compound	symmetry	case	functional	remark	surface energy [J/m²]
TaZr3N2	Cmcm	(010) slab, 11.0 Å film	HISS	doubtful: it includes the strain energy of another functional's geometry	2.40